amorphous InGaZnO4 (cooled at 270 K/ps), H atom (of a hydroxyl; nearest O at 0.973 and 1.98 Å; its O has Ga at 1.91 Å (which has 4 O), In at 2.24 Å (5 O), Zn at 2.33 Å (5 O)) at interstitial H (charge -1; as a hydroxyl; nearest metals Ga at 2.5 Å, Zn at 2.6 Å, Ga at 2.6 Å, In at 2.8 Å and Ga at 3.0 Å) by r2SCAN (remark: such values missed their lab check, which had only other elements; a learned potential made the glass; metals trap two of the electrons, and in HSE06 such forms are almost never as stable as charge +1; includes a lasting rearrangement of the glass) -> electric quadrupole coupling constant C_Q of the ²H nucleus 0.266 MHz, quadrupole asymmetry parameter η 0.04